DFT results

bare Ta(110), C atom (bonded to 3 F and C; one of 2 alike) of intact adsorbed hexafluoroacetylacetone (enol), coverage 0.81 per nm²; RPBE ΔSCF on r2SCAN+rVV10 geometries (remark: not checked against measurements); core-level C 1s binding-energy shift (relative to C bonded to 3 F and C in gaseous Hhfac, a mean over 2 such atoms, after adding the adsorbate-free surface's work function): -2.47 eV
corundum (Al2O3), Cl–Ca complex (Cl_O–Ca_Al), charge +2, spin 1, about C1 symmetry, nucleus: Al with 6 O at 1.80 to 2.11 Å, 5.9 Å from the atom with the most spin; DD-PBE0 on HSE06 geometries (remark: the sign means little, as η is near 1); quadrupole coupling eQVzz/h of ²⁷Al: -6.12 MHz
elementary step CH3NCH2CH(CH3)O* → CH3CHCH2NCH3* + O* on the Al/Cu-terminated θ-CuAl2(101) surface; RPBE//rev-vdW-DF2 (remark: not checked against measurements; the surface itself rearranges); reaction energy (each species adsorbed separately): -0.48 eV
Al-terminated Ni2Al3(10-11) slab with adsorbed cyclo[C(CHCH3)CHCHCHCH]; rev-vdW-DF2; shortest bond from adsorbate C to surface Al: 2.11 Å; longest C-C bond length within the adsorbate: 1.52 Å